Simulation summary

HSE06 on r2SCAN geometries run on amorphous mixed oxide of indium, gallium and zinc in the atomic proportions 1:3:2, Ga atom (neighbours O at 1.83, 1.84, 1.85 and 1.89 Å; nearest metal Ga at 3.12 Å; 6.7 Å from the defect) at an O vacancy holding one H (charge 0; as H on metal; the missing O was bonded to 1 In, 1 Ga and 2 Zn; nearest metals Ga at 1.6 Å, Zn at 1.9 Å, In at 2.6 Å, Zn at 2.6 Å and Zn at 3.6 Å) (remark: a learned potential made the glass; it may ionize in a larger cell; this form is never the stable one in HSE06) finished: integrated s spin density within the atom's PAW sphere = 0.002 electrons, on-site p spin magnetisation within the PAW radius = 0.002 electrons, d component of the site-projected spin magnetisation (PAW sphere) = 0.000 electrons
HSE06 on r2SCAN geometries run on InGaZnO₄ (amorphous), In atom (neighbours O at 2.02, 2.11, 2.11, 2.18 and 2.34 Å; nearest metal Ga at 2.90 Å; 2.34 Å from the defect) at an O vacancy (charge +1; the missing O was bonded to 3 In and 1 Zn; nearest metals Zn at 1.8 Å, In at 2.0 Å, In at 2.3 Å, In at 2.5 Å and Ga at 3.6 Å) (remark: a learned potential made the glass; this form is never the stable one in HSE06) finished: integrated s spin density within the atom's PAW sphere = 0.011 electrons, on-site p spin magnetisation within the PAW radius = 0.011 electrons, d component of the site-projected spin magnetisation (PAW sphere) = 0.005 electrons
r2SCAN meta-GGA run on amorphous indium-zinc oxide (1:5 In:Zn), Zn atom (neighbours O at 1.92, 1.93, 1.99 and 2.00 Å; H at 2.12 Å; nearest metal Zn at 2.69 Å; 2.12 Å from the defect) at interstitial H (charge 0; as H on metal; nearest metals Zn at 1.7 Å, Zn at 1.8 Å, Zn at 2.1 Å, Zn at 3.0 Å and Zn at 3.1 Å) (remark: a learned potential made the glass; the structure isn't a minimum in HSE06; this form is never the stable one in HSE06) finished: integrated s spin density within the atom's PAW sphere = -0.005 electrons, on-site p spin magnetisation within the PAW radius = -0.005 electrons, d component of the site-projected spin magnetisation (PAW sphere) = 0.031 electrons
HSE06 on r2SCAN geometries run on amorphous mixed oxide of indium, gallium and zinc in the atomic proportions 3:1:2, Zn atom (neighbours O at 1.95, 1.96, 1.98 and 2.14 Å; H at 1.73 Å; nearest metal Ga at 2.88 Å; 1.73 Å from the defect) at interstitial H (charge 0; as H on metal; nearest metals Zn at 1.7 Å, In at 2.6 Å, In at 2.7 Å, Zn at 3.0 Å and Ga at 3.0 Å) (remark: a learned potential made the glass; the structure isn't a minimum in HSE06; this form is never the stable one in HSE06) finished: integrated s spin density within the atom's PAW sphere = -0.006 electrons, on-site p spin magnetisation within the PAW radius = 0.022 electrons, d component of the site-projected spin magnetisation (PAW sphere) = 0.065 electrons
LAK on r2SCAN geometries run on amorphous gallium-zinc oxide (1:1 Ga:Zn), Zn atom (neighbours O at 1.92, 1.99 and 2.04 Å; nearest metal Ga at 2.54 Å; 1.7 Å from the defect) at an O vacancy holding one H (charge 0; as H on metal; the missing O was bonded to 1 Ga and 2 Zn; nearest metals Ga at 1.6 Å, Zn at 1.7 Å, Zn at 2.3 Å, Ga at 3.2 Å and Ga at 3.4 Å) (remark: a learned potential made the glass; this form is never the stable one in HSE06) finished: integrated s spin density within the atom's PAW sphere = 0.084 electrons, on-site p spin magnetisation within the PAW radius = 0.077 electrons, d component of the site-projected spin magnetisation (PAW sphere) = 0.003 electrons
LAK on r2SCAN geometries run on amorphous gallium-zinc oxide (1:2 Ga:Zn), Zn atom (neighbours O at 1.90, 1.95, 2.11 and 2.36 Å; H at 1.62 Å; nearest metal Zn at 2.83 Å; 1.62 Å from the defect) at interstitial H (charge 0; as H on metal; nearest metals Zn at 1.6 Å, Zn at 1.7 Å, Ga at 2.6 Å, Zn at 2.7 Å and Zn at 2.9 Å) (remark: a learned potential made the glass; the structure isn't a minimum in HSE06; this form is never the stable one in HSE06) finished: integrated s spin density within the atom's PAW sphere = 0.007 electrons, on-site p spin magnetisation within the PAW radius = 0.009 electrons, d component of the site-projected spin magnetisation (PAW sphere) = 0.052 electrons
HSE06 on r2SCAN geometries run on amorphous In-Ga-Zn oxide (In:Ga:Zn = 1:1:2), Zn atom (neighbours O at 1.85, 1.86 and 2.02 Å; nearest metal In at 3.05 Å; 2.39 Å from the defect) at an O vacancy (charge +1; the missing O was bonded to 1 In, 1 Ga and 2 Zn; nearest metals In at 1.8 Å, Zn at 2.4 Å, Zn at 2.4 Å, Ga at 2.7 Å and Zn at 3.4 Å) (remark: a learned potential made the glass; this form is never the stable one in HSE06) finished: integrated s spin density within the atom's PAW sphere = 0.000 electrons, on-site p spin magnetisation within the PAW radius = 0.015 electrons, d component of the site-projected spin magnetisation (PAW sphere) = 0.018 electrons
LAK on r2SCAN geometries run on amorphous indium-gallium oxide (1:1 In:Ga), In atom (neighbours O at 2.08, 2.09, 2.10, 2.12 and 2.22 Å; nearest metal Ga at 2.88 Å; 2.6 Å from the defect) at an O vacancy (charge +1; the missing O was bonded to 3 In and 1 Ga; nearest metals Ga at 1.8 Å, In at 2.3 Å, In at 2.6 Å, In at 2.7 Å and Ga at 3.6 Å) (remark: a learned potential made the glass; this form is never the stable one in HSE06) finished: integrated s spin density within the atom's PAW sphere = 0.001 electrons, on-site p spin magnetisation within the PAW radius = -0.001 electrons, d component of the site-projected spin magnetisation (PAW sphere) = 0.001 electrons
HSE06 on r2SCAN geometries run on amorphous mixed oxide of indium, gallium and zinc in the atomic proportions 4:2:3, O atom (neighbours In at 2.18 Å (which has 5 O), In at 2.20 Å (6 O), In at 2.28 Å (4 O), In at 2.30 Å (6 O); 5.05 Å from the defect) at an O vacancy (charge +1; the missing O was bonded to 2 In and 2 Zn; nearest metals In at 2.0 Å, Zn at 2.2 Å, Zn at 2.6 Å, In at 3.2 Å and In at 3.5 Å) (remark: a learned potential made the glass; it may ionize in a larger cell; this form is never the stable one in HSE06) finished: integrated s spin density within the atom's PAW sphere = 0.011 electrons, on-site p spin magnetisation within the PAW radius = 0.040 electrons
r2SCAN meta-GGA run on amorphous gallium-zinc oxide (2:1 Ga:Zn), Ga atom (neighbours O at 1.81, 1.85, 1.88 and 1.88 Å; nearest metal Ga at 3.01 Å; 4.17 Å from the defect) at an O vacancy (charge +1; the missing O was bonded to 2 Ga and 1 Zn; nearest metals Ga at 1.5 Å, Zn at 2.3 Å, Ga at 2.4 Å, Ga at 3.0 Å and Ga at 3.1 Å) (remark: a learned potential made the glass; this form is never the stable one in HSE06) finished: integrated s spin density within the atom's PAW sphere = 0.003 electrons, on-site p spin magnetisation within the PAW radius = 0.003 electrons, d component of the site-projected spin magnetisation (PAW sphere) = 0.001 electrons
HSE06 on r2SCAN geometries run on amorphous indium-gallium oxide (1:5 In:Ga), O atom (neighbours Ga at 1.84 Å (which has 4 O), Ga at 1.84 Å (3 O), In at 2.19 Å (6 O); 2.59 Å from the defect) at an O vacancy (charge +1; the missing O was bonded to 3 Ga; nearest metals Ga at 1.7 Å, Ga at 1.8 Å, Ga at 2.3 Å, Ga at 2.7 Å and Ga at 3.4 Å) (remark: a learned potential made the glass; the structure isn't a minimum in HSE06; this form is never the stable one in HSE06) finished: integrated s spin density within the atom's PAW sphere = 0.006 electrons, on-site p spin magnetisation within the PAW radius = 0.056 electrons
HSE06 on r2SCAN geometries run on amorphous mixed oxide of indium, gallium and zinc in the atomic proportions 2:1:2, In atom (neighbours O at 2.04, 2.13, 2.14, 2.17 and 2.33 Å; nearest metal Ga at 3.22 Å; 5.02 Å from the defect) at an O vacancy (charge +1; the missing O was bonded to 1 In and 2 Ga; nearest metals Ga at 1.7 Å, Ga at 1.9 Å, In at 2.6 Å, Ga at 3.1 Å and Zn at 3.4 Å) (remark: a learned potential made the glass; this form is never the stable one in HSE06) finished: integrated s spin density within the atom's PAW sphere = 0.002 electrons, on-site p spin magnetisation within the PAW radius = 0.003 electrons, d component of the site-projected spin magnetisation (PAW sphere) = 0.001 electrons